Q: What does r2SCAN+U give for Mg3Fe2O5 [P-1]?
A: The elastic stiffness constant C44 is 88.4 GPa, the elastic stiffness constant C55 is 128 GPa, the elastic stiffness constant C66 is 118 GPa, the elastic stiffness constant C14 is -20.8 GPa, the elastic stiffness constant C15 is -8.9 GPa and the elastic stiffness constant C16 is -0.6 GPa.

Q: What does r2SCAN meta-GGA give for orthorhombic ZnNiY2Si2 [Pmm2]?
A: The elastic stiffness constant C44 is 68.3 GPa, the elastic stiffness constant C55 is 58.2 GPa and the elastic stiffness constant C66 is 61.7 GPa.

Q: What does r2SCAN meta-GGA give for orthorhombic CrGe [Amm2]?
A: The elastic stiffness constant C44 is 56.6 GPa, the elastic stiffness constant C55 is 73.9 GPa and the elastic stiffness constant C66 is 72.7 GPa.

Task: estimate the r2SCAN+rVV10 result for monoclinic BiP [C2/m].
Answer: elastic stiffness constant C44 8.7 GPa, elastic stiffness constant C55 9.2 GPa, elastic stiffness constant C66 5.2 GPa, elastic stiffness constant C15 -2.6 GPa, elastic stiffness constant C25 -0.1 GPa and elastic stiffness constant C35 -9.9 GPa

Q: What does r2SCAN meta-GGA give for cubic AgMg2Nd [Fm-3m]?
A: The elastic stiffness constant C11 is 73.6 GPa, the elastic stiffness constant C12 is 37.7 GPa and the elastic stiffness constant C44 is 22.3 GPa.

Task: estimate the r2SCAN meta-GGA result for rhombohedral Pd2IrRu [R3m].
Answer: elastic stiffness constant C11 427 GPa, elastic stiffness constant C12 170 GPa, elastic stiffness constant C13 165 GPa, elastic stiffness constant C33 417 GPa, elastic stiffness constant C44 70.8 GPa and elastic stiffness constant C14 -16.9 GPa

Task: estimate the r2SCAN meta-GGA result for tetragonal AgCu4La2Ge3 [P-4m2].
Answer: elastic stiffness constant C11 167 GPa, elastic stiffness constant C12 46.9 GPa, elastic stiffness constant C13 82.1 GPa, elastic stiffness constant C33 140 GPa, elastic stiffness constant C44 47.5 GPa and elastic stiffness constant C66 36.2 GPa

Q: What does r2SCAN meta-GGA give for tetragonal Zn9PdRu2 [P4/mmm]?
A: The elastic stiffness constant C11 is 168 GPa, the elastic stiffness constant C12 is 153 GPa, the elastic stiffness constant C13 is 125 GPa, the elastic stiffness constant C33 is 180 GPa, the elastic stiffness constant C44 is 66.2 GPa and the elastic stiffness constant C66 is 95.5 GPa.

Q: What does r2SCAN meta-GGA give for herbertsmithite (Cu3ZnO6H6Cl2)?
A: The elastic stiffness constant C11 is 106 GPa, the elastic stiffness constant C12 is 48.4 GPa, the elastic stiffness constant C13 is 62.9 GPa, the elastic stiffness constant C33 is 106 GPa, the elastic stiffness constant C44 is 32.3 GPa and the elastic stiffness constant C14 is 15.4 GPa.

Q: What does r2SCAN meta-GGA give for Ag2ZnSiS4 [Pc]?
A: The elastic stiffness constant C44 is 18.1 GPa, the elastic stiffness constant C55 is 20.9 GPa, the elastic stiffness constant C66 is 17.3 GPa, the elastic stiffness constant C15 is 1.1 GPa, the elastic stiffness constant C25 is 0.3 GPa and the elastic stiffness constant C35 is 1.6 GPa.

Q: What does r2SCAN meta-GGA give for tetragonal Ag2Pd9Hf [P4/mmm]?
A: The elastic stiffness constant C11 is 206 GPa, the elastic stiffness constant C12 is 149 GPa, the elastic stiffness constant C13 is 146 GPa, the elastic stiffness constant C33 is 204 GPa, the elastic stiffness constant C44 is 80.7 GPa and the elastic stiffness constant C66 is 79.9 GPa.

Q: What does r2SCAN+U+rVV10 give for triclinic Na2Ni(C5O5)2·6H2O [P-1]?
A: The elastic stiffness constant C44 is 18.7 GPa, the elastic stiffness constant C55 is 7.0 GPa, the elastic stiffness constant C66 is 5.8 GPa, the elastic stiffness constant C14 is 2.3 GPa, the elastic stiffness constant C15 is 1.1 GPa and the elastic stiffness constant C16 is 1.4 GPa.